formula & symmetry & system & method & result \\
\hline
hexagonal magnesium diboride & - & substitutional zirconium impurity at the magnesium site, 6.25% Zr-doped & r²SCAN & unit cell dimension a 3.075 Å; cell length c 3.517 Å; average bond length at the dopant site (12 nearest neighbors) 2.502 Å; change in average atomic volume 0.669 % \\
RbKMgH4 & #107 & - & HSE & unit cell dimension a 4.089 Å; cell length c 13.96 Å; ρ 2.176 g/cc; nearest-neighbor distance averaged over all atoms 2.250 Å; shortest interatomic distance 1.988 Å \\
WMoSi4C6 & #156 & substitutional aluminum impurity at the silicon site (site 1 of 4), on 1 of 16 sublattice sites & r²SCAN & unit cell dimension a 3.109 Å; cell length c 16.14 Å; average bond length at the dopant site (4 nearest neighbors) 1.998 Å; change in average atomic volume 0.692 % \\
In3GaAs3Sb & #25 & - & r²SCAN & unit cell dimension a 4.311 Å; lattice parameter b 8.666 Å; cell length c 6.103 Å \\
LaPtGe2 & #11 & substitutional tin impurity at the germanium site (3-fold site), on 1 of 16 sublattice sites & GGA-PBEsol & unit cell dimension a 4.373 Å; lattice parameter b 4.431 Å; cell length c 8.912 Å; average bond length at the dopant site (3 nearest neighbors) 2.627 Å; change in average atomic volume 1.302 % \\
Pd9GaSn2 & #123 & - & r²SCAN & unit cell dimension a 3.977 Å; cell length c 11.81 Å \\
La6CoTe2 & P31m & - & GGA-PBEsol & unit cell dimension a 8.680 Å; cell length c 3.936 Å \\
Sr2RuRhGe2 & #115 & - & r²SCAN & unit cell dimension a 4.305 Å; cell length c 7.507 Å \\
Ba2TiSnO6 & #225 & - & r²SCAN & unit cell dimension a 8.132 Å \\
SnSi4 & Imm2 & In substituting for Sn, 1 in 10 & r²SCAN & unit cell dimension a 3.971 Å; lattice parameter b 20.12 Å; cell length c 5.678 Å; average bond length at the dopant site (4 nearest neighbors) 2.560 Å; change in average atomic volume -0.153 % \\
ScZr4N & #2 & - & r²SCAN & unit cell dimension a 5.604 Å; lattice parameter b 6.205 Å; cell length c 7.756 Å \\
Cd3ZnSe2Te2 & #160 & substitutional phosphorus impurity at the selenium site (site 1 of 2), on 1 of 8 sublattice sites & r²SCAN & unit cell dimension a 4.374 Å; cell length c 43.45 Å; average bond length at the dopant site (4 nearest neighbors) 2.496 Å; change in average atomic volume -1.072 % \\